DFT results

r2SCAN run on tetragonal (P42/nmc) ZrO2 with Mg on 9.38% of the cation sites and compensating vacancies on 4.69% of the O sites, stress-free, one quasi-random Zr29Mg3O61 cell (remark: the same calculation in r2SCAN+rVV10 missed its lab check; the atoms moved further after the cell was relaxed, which leaves some stress) finished: average clamped static dielectric constant = 36.1, ε_min^S (static, smallest principal value) = 23.7, second-largest principal static permittivity at constant strain = 41.2, highest principal static relative permittivity at constant strain = 43.3
LDA run on Ga- and Ta-codoped o-Hf0.5Zr0.5O2 (Pca2₁), Ga at 6.25% and Ta at 6.25% of the cation sublattice, fully relaxed, single Hf14Zr14Ga2Ta2O64 SQS finished: average clamped static dielectric constant = 23.4, ε11^S (static, a = long axis) = 20.1, low-frequency dielectric constant along [010], clamped cell = 25.9, κ along the polar axis c (static, fixed strain) = 24.2
PBEsol run on calcium-doped Hf0.5Zr0.5O2, monoclinic P21/c polymorph, 6.25% cation-site substitution, 3.12% of O sites vacant as compensation, fully relaxed, single Hf15Zr15Ca2O62 SQS finished: average clamped static dielectric constant = 19.0, ε_min^S (static, smallest principal value) = 15.9, second-largest principal static permittivity at constant strain = 20.0, highest principal static relative permittivity at constant strain = 21.0
PBEsol run on polar orthorhombic (Pca21) Hf0.5Zr0.5O2 with Be on 3.12% of the cation sites and compensating vacancies on 1.56% of the O sites, (111) film at 0% biaxial strain, one quasi-random Zr16Hf15BeO63 cell (remark: not checked against measurements) finished: average clamped static dielectric constant = 23.9, out-of-plane static relative permittivity of the film, strain-clamped = 24.4, orientationally averaged ε∞ = 5.23, ε11^S (static, a = long axis) = 20.7, low-frequency dielectric constant along [010], clamped cell = 26.1, κ along the polar axis c (static, fixed strain) = 25.0